Computed values

compound	case	method	remark	CBM depth below vacuum [eV]
ordered InSe₀.₅S₀.₅	nanosheet, bilayer, parallel stacking, S above a hollow site	r²SCAN+rVV10	doubtful	4.4
Pb₂Bi₂S₅	nanosheet, 2L, parallel, top-layer S over bottom-layer Bi	DFT-LDA	-	5.5
SrH2S2	sheet, two layers, parallel, H over S	PBEsol+D3(BJ)	-	1.4
CrSCl	nanosheet	DFT-LDA	doubtful	5.3